First-principles data

crystal & case & method & remark & quadrupole coupling C_Q of ¹⁷O [MHz] & field-gradient asymmetry η \\
\hline
amorphous InGaZnO4 of low density (5.53 g/cm³) & O atom (neighbours Ga at 1.81 Å (which has 4 O), Ga at 1.83 Å (4 O); 2.63 Å from the defect) at an O vacancy holding one H (charge +1; as H on metal; the missing O was bonded to 1 In, 2 Ga and 1 Zn; nearest metals Ga at 1.7 Å, In at 2.5 Å, Ga at 2.6 Å, Zn at 2.7 Å and Ga at 3.4 Å) & LAK on r2SCAN geometries & such values missed their lab check; a learned potential made the glass; the sign means little, as η is near 1 & 4.78 & 0.96 \\